ωB97X-D3(BJ) gives the gas-phase reaction TiCl4 + cyclo[CH2SiH2CH2SiH2] → Ti(CH2SiH2CH2SiH2Cl)Cl3 (second reactant: a molecular model of a carbosilane ring of two Si; surface modeled: a low-k organosilicate) a Ti-Cl distance (broken bond, in the product) of 4.46 Å, a Ti-Cl Mayer bond order (broken bond, in the product) of 0.00, a Ti-C distance (new bond in the product) of 1.99 Å, a Ti-C Mayer bond order (new bond in the product) of 1.16, a Si-Cl distance (new bond in the product) of 2.07 Å and a Si-Cl Mayer bond order (new bond in the product) of 1.08.
PBEsol ΔSCF on r2SCAN+rVV10 geometries gives a Cl atom (bonded to 3 Ru of the surface; one of 3 alike) of reacted MoOCl4 (split into ClMoO (on Ru) and 3 × Cl (on Ru)) on clean Ru(0001) (adsorbed at an areal density of 0.99/nm²) (remark: not checked against measurements; other products may be lower) a core-level Cl 2p3/2 binding-energy shift (relative to Cl bonded to Mo in gaseous MoOCl4, after adding the adsorbate-free surface's work function) of -1.66 eV.
r2SCAN-D4/SMD//B3LYP-D4 with no outer waters predicts that the aqueous conversion of [VO2F2]⁻ (tetrahedral, singlet) to [VO2F2(H2O)2]⁻ (octahedral, singlet) (balanced by liquid water) (remark: not checked against measurements) has a standard Gibbs energy change at 25 °C of 29.6 kJ/mol.
ωB97M-V//r2SCAN+rVV10 predicts that the reaction O-SiMe3* + ZrCp(NMe2)3 → O-Zr(C5H5)(NMe2)2* + SiMe3(NMe2) (inhibitor's displacement; following O-H* + SiMe3(NMe2) → O-SiMe3* + HNMe2; the grafted Si is bonded to one O of the surface) on hydroxylated α-cristobalite SiO$_2$(101) with 4.9 single silanols per nm² (1.63 nm² simulation cell) (remark: not checked against measurements) has an adsorption energy before reaction (negative if bound) of -1.21 eV, a reaction energy (from the separated reactants to the separated products) of -0.71 eV, a reaction energy (from the separated reactants to the separated products, at the best site found) of -0.85 eV and a reaction energy (from the separated reactants to the adsorbed products, before desorption) of 0.03 eV.
rev-vdW-DF2 gives NH$_3$* decomposition to NH$_2$* and H* on the (111) face of rhodium carrying 1.9 acetylacetonate groups per square nanometer (1.57 nm² cell, acac: acetylacetonate) (remark: this method missed its lab check on clean surfaces' barriers; any barrier to entering the layer is left out) an energy of the transition state relative to the gas-phase reactant of 0.22 eV.
harmonic transition-state theory on optB88-vdW//rev-vdW-DF2 gives the reaction MoO(HCl)N* → MoON* + HCl* on Mo/N-terminated β-Mo2N(001) (remark: the same calculation in rev-vdW-DF2 missed its lab check on barriers) a log10 of the forward rate constant in s⁻¹ (200 °C) of 7.5, a log10 of the forward rate constant in s⁻¹ (300 °C) of 8.5, a log10 of the forward rate constant in s⁻¹ (400 °C) of 9.2 and a log10 of the backward rate constant in s⁻¹ (300 °C, per site at unit coverages) of 8.6.
scalar-relativistic MP2 gives the sodium–silver neutral-atom pair in isolation (lowest electronic state found, head-on collision, vs. center-of-mass energy) (remark: not checked against measurements) a distance of closest approach (at 1000 eV) of 0.502 Å and a distance of closest approach (at 3000 eV) of 0.3324 Å.
ωB97X-D3(BJ) gives gaseous Ru(Me-amd)⁺ (triplet, cation of: (N,N'-dimethylacetamidinato)ruthenium) a Hirshfeld charge on the Ru atom of 0.68 e, a Hirshfeld charge on the N,N'-dimethylacetamidinato ligand of 0.32 e, a Hirshfeld spin population on the Ru atom of 1.75 and a Hirshfeld spin population on the N,N'-dimethylacetamidinato ligand of 0.25.
r²SCAN gives an O atom (bonded to 1 In and 2 Ga; 3.30 Å from the defect) at interstitial H (charge -1; as H on metal; nearest metals In at 1.8 Å, Ga at 2.8 Å, In at 3.1 Å, In at 3.1 Å and Zn at 3.2 Å) in low-density non-crystalline InGaZnO$_4$ (mass density 4.75 g/cm³) (remark: such values missed their lab check; a learned potential made the glass; usually not the lowest form at this charge) a quadrupole coupling C_Q of ¹⁷O of 5.07 MHz and a field-gradient asymmetry η of 0.51.
PBEsol gives ilmenite-type YAlO3 (stress-free) (remark: not checked against measurements; the ilmenite-type cell's phonons weren't tested) an energy relative to the perovskite phase of 888.7 meV per formula unit.
rev-vdW-DF2 gives Ti(cyclo[CCHCHCHCH])Cl3 adsorbed on Si/Ti-terminated Ti5Si3(0001) (remark: a bond is so stretched that an adsorbate may be little more than its pieces; the program warned about an electronic state) a net Bader charge on the adsorbate of -1.96 e, a work function change on adsorption (one adsorbate per 1.44 nm²) of -0.06 eV and a highest harmonic wavenumber of the adsorbate of 3144 cm-1.
PBEsol gives polar orthorhombic (Pca21) Hf0.5Zr0.5O2 with Ge on 6.25% of the cation sites ((001) film at +2% biaxial strain, one quasi-random Hf15Zr15Ge2O64 cell, uniform polarization reversal through the tetragonal structure) (remark: not checked against measurements; the tetragonal structure is distorted) a switching barrier of 10.6 meV per formula unit, an energy of the reversed state relative to the start, with the dopants left in place of 6.8 meV per formula unit and a spontaneous polarization (half the charge switched along c) of 37.3 μC/cm².